First-principles data

tetragonal Y3Ru2In (space group P4/mmm, tetragonal), substitutional zinc on the indium site (Zn(In)), substitution level 1/4 by r2SCAN => density of states within about 0.4 eV of the Fermi energy 0.522 states/eV per atom
orthorhombic LiCa5Zn5Sn (space group Imm2, orthorhombic) by PBEsol => compression modulus 36 GPa
BeMg3S4 (space group I-42m) by HSE06 => a-axis lattice constant 5.473 Å, c-axis lattice parameter 10.82 Å, calculated density 2.153 g/cm^3, avg. NN distance rNN 2.254 Å, mean separation ⟨d⟩ between beryllium and its 4 closest neighbors 2.141 Å
monoclinic CsK11Ga12H12 (space group C2/m, monoclinic), dopants on nearby sites by HSE06 (remark: doubtful: it includes the strain energy of another functional's geometry) => defect pairing energy (negative when pairing is favourable) 0.160 eV
monoclinic Y2NiAl4Si2 (space group C2/m, monoclinic), substitutional palladium on the nickel site (Pd(Ni)), substitution level 1/4 by HSE06 => substitutional energy -0.5 eV
HfZr4TiN6 (space group P3m1), Mo substituting for Zr (site 1 of 4), 1 in 16 by PBEsol => substitutional energy 3.2 eV
tetragonal Sc5Al3N8 (space group P-4, tetragonal), substitutional phosphorus on the nitrogen site (P(N)) (next to 2 Al and 2 Sc), substitution level 1/16 by PBEsol => substitutional energy 2.7 eV
orthorhombic LuAP (space group Imma, orthorhombic), neutral oxygen-site vacancy (V(O)) (3-fold site), vs. pure elements, 40 atoms/cell by r²SCAN+rVV10 => formation energy 7.3 eV